Ba2Ge2Te5 (Pna21): theory against experiment

### Density
| source | value | notes |
|---|---|---|
| hybrid DFT (HSE06) | 5.56 g/cm³ | calculated |
| r2SCAN+rVV10 | 5.69 g/cm³ | calculated |
| experiment | 5.755 g/cm³ | orthorhombic, X-ray density |
| experiment | 5.76 g/cm³ | orthorhombic, directly measured |
| experiment | 5.746 g/cm³ | orthorhombic, X-ray density |
| experiment | 5.74 g/cm³ | orthorhombic, calculated from X-ray cell |